{"formula": "Rb2SiSeS2", "sg": "C2/m", "xc": "HSE", "theoretical bandgap [eV]": 3.51}
{"formula": "cubic Ag1 Cl6 Cr1 Rb2", "sg": "Fm-3m", "xc": "HSE", "theoretical bandgap [eV]": 2.96}
{"formula": "monoclinic Mg2 Sn2 Sr1", "sg": "P21/m", "xc": "HSE", "theoretical bandgap [eV]": 0.00}
{"formula": "triclinic F7 O5 V4", "sg": "P1", "xc": "HSE", "theoretical bandgap [eV]": 2.90}
{"formula": "Ca3CdON2", "sg": "P4/mmm", "xc": "HSE", "theoretical bandgap [eV]": 0.67}
{"formula": "CsCeF6", "sg": "P42/m", "xc": "HSE", "theoretical bandgap [eV]": 2.64}
{"formula": "NaBaPuCl6", "sg": "P-31c", "xc": "r²SCAN+rVV10", "theoretical bandgap [eV]": 1.15}
{"formula": "tetragonal Mn1 Se4 Zn3", "sg": "I-42m", "xc": "GW (G₀W₀@r²SCAN)", "theoretical bandgap [eV]": 2.68}
{"formula": "tetragonal Ba1 N1 O2 Pu1", "sg": "P4/mmm", "xc": "r²SCAN", "theoretical bandgap [eV]": 0.60}
{"formula": "monoclinic La1 Mo2 O6", "sg": "P21", "xc": "HSE", "theoretical bandgap [eV]": 1.78}
{"formula": "trigonal Ag1 F6 Na1 Pt1", "sg": "P-31c", "xc": "HSE", "theoretical bandgap [eV]": 3.57}
{"formula": "monoclinic Fe1 P1 S1", "sg": "P2/m", "xc": "HSE", "theoretical bandgap [eV]": 0.00, "experimental value": "Fe1 P1 S1 (arsenopyrite type, P21/c): band gap 0.25 eV (ceramic, thermal gap, from resistivity above 500 K, resistivity vs temperature)"}
{"formula": "hexagonal Ba1 H2 Ni1 Sb1", "sg": "P63/mmc", "xc": "HSE", "theoretical bandgap [eV]": 0.00}
{"formula": "orthorhombic Ba3 Na4 P4", "sg": "Immm", "xc": "HSE", "theoretical bandgap [eV]": 0.91}
{"formula": "monoclinic I4 In1 Sb1", "sg": "C2/m", "xc": "HSE", "theoretical bandgap [eV]": 1.25}
{"formula": "Ba3CuSb2O9", "sg": "Cmc21", "xc": "HSE", "theoretical bandgap [eV]": 2.21}